DFT results

formula & space group & theory & remark & net moment [μB/atom] \\
\hline
orthorhombic AsSc2 & Ccce, #68 & r²SCAN & the magnetic order is undecided & 0.19 \\
Sc4ThGeN3 & Cmcm & r²SCAN & - & 0.00 \\